formula; symmetry; functional; energy of mixing from AlN and ScN in the F-43m structure [meV/atom]
Al3N4Sc; P-43m, No. 215; MACE-MPA-0 (machine-learned potential); 84.49